crystal & space group & case & functional & result \\
\hline
Te2Se & P63mc & +2% uniaxial strain along [1-100] & r2SCAN+D3(BJ) & total energy per atom referenced to zero strain 2.069 meV per atom; tension-positive uniaxial stress 1.085 GPa \\
Li4RaSb2 & R-3m & (0001) plane strained biaxially by +0.5% & r2SCAN meta-GGA & total energy per atom referenced to zero strain 0.308 meV per atom; direction-averaged in-plane stress σip (positive for tension) 0.382 GPa \\
CoPd3 & P4/mmm & (001) plane strained biaxially by +2% & MEAM (force field) & total energy per atom referenced to zero strain 7.853 meV per atom; direction-averaged in-plane stress σip (positive for tension) 4.275 GPa \\
In2Al2NP3 & Amm2 & -1.5% biaxial strain in the (001) plane & HSE06 hybrid DFT & total energy per atom referenced to zero strain 3.778 meV per atom; direction-averaged in-plane stress σip (positive for tension) -2.000 GPa \\
AlB2N3 & I-4m2 & (001) plane strained biaxially by +1% & r2SCAN meta-GGA & total energy per atom referenced to zero strain 2.611 meV per atom; direction-averaged in-plane stress σip (positive for tension) 6.129 GPa \\
BeZn3Te4 & P-43m & +0.75% biaxial strain in the (111) plane & SevenNet-l3i5 (machine-learned potential) & total energy per atom referenced to zero strain 0.972 meV per atom; direction-averaged in-plane stress σip (positive for tension) 0.732 GPa \\
baddeleyite-type TaNO & - & (001) plane strained biaxially by -2% & vdW-DF2 & total energy per atom referenced to zero strain 14.40 meV per atom; direction-averaged in-plane stress σip (positive for tension) -10.21 GPa \\
PdAl2 & Fm-3m & (001) plane strained biaxially by +3.6%, remaining dimensions unchanged & PET-MAD-S 1.6 (machine-learned potential) & total energy per atom referenced to zero strain 31.61 meV per atom; direction-averaged in-plane stress σip (positive for tension) 7.563 GPa \\
Li2O & P42/mnm & (110) plane strained biaxially by -2.4% & DFT (PBEsol) & total energy per atom referenced to zero strain 8.130 meV per atom; direction-averaged in-plane stress σip (positive for tension) -5.413 GPa \\
stannite Cu2HgSnS4 & - & -1.6% [100] uniaxial strain & MACE-MPA-0 (machine-learned potential) & total energy per atom referenced to zero strain 0.535 meV per atom; tension-positive uniaxial stress -0.474 GPa \\
ScIn2N3 & P-3m1 & -1% biaxial strain in the (0001) plane & SOGGA & total energy per atom referenced to zero strain 3.434 meV per atom; direction-averaged in-plane stress σip (positive for tension) -4.416 GPa \\
LaInF6 & Fm-3m & (001) plane strained biaxially by -1% & DFT (PBEsol) & total energy per atom referenced to zero strain 2.793 meV per atom; direction-averaged in-plane stress σip (positive for tension) -2.170 GPa \\
Pb3S2Se & C2/c & (001) plane strained biaxially by -2.4% & r2SCAN+rVV10 & total energy per atom referenced to zero strain 8.089 meV per atom; direction-averaged in-plane stress σip (positive for tension) -2.028 GPa \\
Be4Se3O & P-43m & +1% uniaxial strain along [110] & DFT (PBEsol) & total energy per atom referenced to zero strain 0.699 meV per atom; tension-positive uniaxial stress 1.630 GPa \\
AgCuSc2Se4 & I-42m & +1.5% [001] uniaxial strain, lateral dimensions fixed & r2SCAN meta-GGA & total energy per atom referenced to zero strain 1.104 meV per atom; tension-positive uniaxial stress 0.909 GPa \\
Ag2Al2SSe3 & C2 & +3.6% uniaxial strain along [100], other dimensions held & r2SCAN meta-GGA & total energy per atom referenced to zero strain 8.112 meV per atom; tension-positive uniaxial stress 2.999 GPa \\